First-principles data

(0001)-oriented α-quartz (SiO₂) with surface fluorine at an areal density of 9.7 atoms/nm², etch step (*O)SiF3 + ClF3(g) → *OClF2 + SiF4(g) (ClF3 breaking the last Si-O back bond; once the site has reacted with 1 HF), periodic slab with a lateral area of 1.44 nm²; HSE06-D3(BJ)//r²SCAN+rVV10 with a ωB97M-V cluster correction (remark: r2SCAN+rVV10 missed its lab check on barriers; a higher saddle may lie on the way; a lower path may exist; the saddle covers only a later part of the step); ΔE‡ relative to the adsorbed reactants 1.85 eV; transition state energy ETS referenced to the free reactants 1.67 eV; effective activation energy Ea,eff (largest rise from any state to any subsequent state, desorption included) 1.85 eV